compound  case  theory  remark  Ge Bader charge (ground state) [e]  Q_Bader of Ge (final state, incl. core-hole charge) [e]
bare Ge(100), with buckled dimers (p(2×2))  surface Ge atom (bonded to 3 Ge, and to O of the adsorbate; 3.2 Å below the adsorbate-free surface's top heavy atom) beside reacted O3 (split into O (on Ge) and O2 (on Ge)), coverage 0.78 per nm²  r²SCAN on r²SCAN+rVV10 geometries  other products may be lower  0.46  0.25